Calculations on AsGe2Se [R-3m] with r²SCAN, from the Fermi surface yield an average unscreened plasma frequency of 7.34 eV.
With r²SCAN+rVV10, we obtain for MgNaP7 [P213] a mass density of 2.26 g/cm3, a decomposition energy ΔEd (compound minus competing phases) of 48 meV atom⁻¹ and a cohesive energy (E_coh) of 3.42 eV atom⁻¹.
Calculations on PbSe4Sn [P4122] with r2SCAN yield a ΔEf of -0.3 eV atom⁻¹.
With Boltzmann equation in PET-MAD, on a structure that the potential relaxed and DFT didn't, we obtain for Cd2CuK3O4 [P21/c] (temperature: 300) a relative coherence contribution to the lattice thermal conductivity at room temperature (BTE, machine-learned potential) of 29.54 %, a relative weight of the four-phonon channel in the scattering of phonons that carry heat, from MLIP-based Boltzmann transport at room temperature of 14.3 %, a phonon MFP at 50% of cumulative κL at room temperature from the Boltzmann transport equation with an MLIP of 6.8 nm, a lattice thermal conductivity κa at room temperature (Boltzmann transport, ML potential) of 1.02 W/m-K, a κL along b at room temperature (BTE, MLIP) of 0.88 W/m-K and a c-axis κ_lat at room temperature from Boltzmann transport with a machine-learned force field of 1.25 W/m-K.